Calculated properties

- amorphous InGaZnO4 (cooled at 3 K/ps), O atom (bonded to 2 In, 1 Ga and 1 Zn; 3.58 Å from the defect) at interstitial H (charge -1; as a hydroxyl; nearest metals Ga at 2.2 Å, In at 2.5 Å, Zn at 2.6 Å, Ga at 2.7 Å and Ga at 2.8 Å): LAK on r²SCAN geometries (remark: such values missed their lab check; a learned potential made the glass; it may ionize in a larger cell; metals trap two of the electrons, and in HSE06 such forms are almost never as stable as charge +1; includes a lasting rearrangement of the glass) ¹⁷O C_Q 4.04 MHz